Simulation summary

Within r²SCAN, triclinic Cu₄OF₆ [P1, #1] is found to have a conduction-band effective mass of 9.60 m0.

ZnPdPt2O6 [Cmmm] was studied in r²SCAN, where its conduction-band effective mass equals 2.80 m0.

hexagonal LiRaAs [P6₃/mmc, #194] was studied in r2SCAN+rVV10, where its conduction-band effective mass equals 0.19 m0.

Within r²SCAN, monoclinic ordered Na₂.₅Li₁.₅TiS₄ [C2/c, #15] is found to have a conduction-band effective mass of 2.70 m0.